First-principles data

GdCoB2 (Cc, monoclinic) by PET-OMat-S (machine-learned potential) => volume per atom 13.8 Å³ per atom
Pb4SnS4Se (I4mm, tetragonal) by PET-MAD-S 1.6 (machine-learned potential) => volume per atom 27.1 Å³ per atom
Nb2Te3 (C2/m, monoclinic) by PBEsol => volume per atom 23.5 Å³ per atom
FeCo2Pt3 (Cm, monoclinic) by SevenNet-l3i5 (machine-learned potential) => volume per atom 13.5 Å³ per atom
Zr4Nb4Bi3Sb (Amm2) by PET-OMat-S (machine-learned potential) => volume per atom 22.5 Å³ per atom
Bi2O2Te (I4/mmm, tetragonal) by MACE-MPA-0 (machine-learned potential) => volume per atom 20.6 Å³ per atom
Mg3AlSc2Cd2 (Immm, orthorhombic) by PET-OMAD-S (machine-learned potential) => volume per atom 20.4 Å³ per atom
In3Se4 (Fd-3m, cubic) by LDA => volume per atom 26.7 Å³ per atom